Calculations on monoclinic Fe2N3NaSr2 in C2/c, no. 15 (-4.5% [100] uniaxial strain, lateral dimensions fixed) with PET-OMat-S (machine-learned potential) yield a strain energy Es of 9.129 meV atom⁻¹ and a uniaxial normal stress (compression negative) of -4.210 GPa.
With r2SCAN, we obtain for TiNbAu8 in P4/m a density of states within about 0.2 eV of the Fermi energy of 0.533 states/eV per atom, a spin polarization near EF of 59.01 % and a maximum local spin moment of 0.812 Bohr magnetons.
With HSE06+D3, we obtain for tetragonal SiTe2 in I4/mcm, no. 140 a computed band gap of 0.97 eV.
With r2SCAN, we obtain for trigonal Ge2O5Sc2 in P-3m1, no. 164 a median photon energy of the optical transitions of 5.221 eV.